At the r2SCAN+D4 level, wurtzite aluminum monophosphide (space group P63mc) shows a directional harmonic mean hole mass ⟨1/m_h*⟩⁻¹ of 0.466 mₑ. At the DFT-PBE level, Li2AgSb (space group Cmcm) (remark: doubtful: the gap is so narrow that the bands may be inverted) shows a directional harmonic mean hole mass ⟨1/m_h*⟩⁻¹ of 0.139 mₑ. According to DFT-PBE, InAl2GaO6 (space group Cm) (remark: doubtful) has a directional harmonic mean hole mass ⟨1/m_h*⟩⁻¹ of 3.617 mₑ. According to mBJ, GeSiO4 (space group Cmmm) has a directional harmonic mean hole mass ⟨1/m_h*⟩⁻¹ of 1.454 mₑ. At the PBE+D4 level, AlB5N6 (space group R32) ([11-20] axis strained uniaxially by +1.6%) shows a directional harmonic mean hole mass ⟨1/m_h*⟩⁻¹ of 1.009 mₑ. At the DFT-PBE level, an isolated sheet of Hf3S4Se2 (in-plane strain: -0.75%, biaxial) shows a directional harmonic mean hole mass ⟨1/m_h*⟩⁻¹ of 0.217 mₑ, an E_strain of 1.710 meV atom⁻¹ and a mean normal membrane stress (tension positive) of -0.705 N/m. According to PBE+SOC, marcasite-type ruthenium diarsenide ([010] axis strained uniaxially by +1.5%) has a directional harmonic mean hole mass ⟨1/m_h*⟩⁻¹ of 0.287 mₑ, an E_strain of 3.866 meV atom⁻¹ and a tension-positive uniaxial stress of 4.761 GPa. At the DFT-PBE level, Ba2PbTi3O9 (space group P4/mmm) (at 5 GPa) (remark: doubtful) shows a directional harmonic mean hole mass ⟨1/m_h*⟩⁻¹ of 1.516 mₑ. According to GLLB-SC, alpha-aluminum(III) oxide has a directional harmonic mean hole mass ⟨1/m_h*⟩⁻¹ of 1.120 mₑ. At the DFT-PBE level, Sn3GeSi2N8 (space group Pm) ((010) biaxial strain, ε = +1.6%) (remark: doubtful) shows a directional harmonic mean hole mass ⟨1/m_h*⟩⁻¹ of 6.448 mₑ. According to DFT-PBEsol, La2ScAlS6 (space group P4/mmm) has a directional harmonic mean hole mass ⟨1/m_h*⟩⁻¹ of 0.472 mₑ. According to WC, CsCu3S2 (space group P-3m1) (ε = -4.5% along [1-100], all other strain components zero) has a directional harmonic mean hole mass ⟨1/m_h*⟩⁻¹ of 0.630 mₑ. At the DFT-PBE level, Sc2CaZrO6 (space group R3) shows a directional harmonic mean hole mass ⟨1/m_h*⟩⁻¹ of 2.306 mₑ. At the PBE+D3(BJ) level, elemental sulfur (S) (space group P3221) (at 1.5 GPa) shows a directional harmonic mean hole mass ⟨1/m_h*⟩⁻¹ of 0.630 mₑ. At the mBJ level, TaSbO5 (space group I4mm) (remark: doubtful) shows a directional harmonic mean hole mass ⟨1/m_h*⟩⁻¹ of 1.732 mₑ. According to PBEsol+D3(BJ), ordered Ga0.5Al0.5As (space group Cm) has a directional harmonic mean hole mass ⟨1/m_h*⟩⁻¹ of 0.179 mₑ.